With r2SCAN+rVV10 with HSE06 band edges, we obtain for Cd(0001) on SnO2(110) (rutile structure) an electron injection barrier of -0.590 eV. Calculations on Cmcm LaRh(010) on Pm-3m LaAlO3(110) with r2SCAN+rVV10 with HSE06 band edges (remark: this method failed a lab check: a barrier's change between two metals on one substrate) yield an electron injection barrier of 0.654 eV and a hole injection barrier of 4.21 eV. With r2SCAN+rVV10 with HSE06 band edges, we obtain for Pm-3m CoAl(110) on Pnma Bi2S3(100) (remark: this method failed a lab check: a barrier's change between two metals on one substrate) an electron injection barrier of -0.0527 eV and a hole injection barrier of 1.68 eV. Calculations on monolayer MoTe2 on NbS2 with r2SCAN+rVV10 with HSE06 band edges (remark: this method failed a lab check: a barrier's change between two contacts, against spectra) yield an electron injection barrier of 1.40 eV and a hole injection barrier of -0.0225 eV.